Simulation summary

When a Ga atom (neighbours O at 1.85, 1.87 and 1.92 Å; nearest metal Zn at 3.12 Å; 1.91 Å from the defect) with the most spin in its sphere at an O vacancy holding one H (charge 0; as H on metal; the missing O was bonded to 2 Ga and 1 Zn; nearest metals Zn at 1.8 Å, Ga at 1.9 Å, Ga at 1.9 Å, Zn at 3.2 Å and In at 3.3 Å) in amorphous InGaZnO4 is calculated with HSE06 on r2SCAN geometries (remark: a learned potential made the glass; it may ionize in a larger cell; this form is never the stable one in HSE06), the s contribution to the local spin moment in the PAW sphere is 0.169 electrons, the p-projected spin density integrated over the atomic PAW sphere is 0.125 electrons and the net spin of d character in the atom's projector augmented-wave sphere is 0.004 electrons. We ran LAK on r2SCAN geometries on a Zn atom (neighbours O at 1.90, 1.95, 2.05 and 2.07 Å; nearest metal Zn at 2.83 Å; 4.55 Å from the defect) at an O vacancy (charge +1; the missing O was bonded to 1 In, 2 Ga and 1 Zn; nearest metals Ga at 1.7 Å, Zn at 2.2 Å, In at 2.6 Å, Ga at 2.8 Å and Ga at 3.1 Å) in a-InGaZnO (In:Ga:Zn = 1:3:6) (remark: a learned potential made the glass; this form is never the stable one in HSE06) and found that its s contribution to the local spin moment in the PAW sphere is 0.004 electrons, its p-projected spin density integrated over the atomic PAW sphere is 0.002 electrons and its net spin of d character in the atom's projector augmented-wave sphere is 0.001 electrons.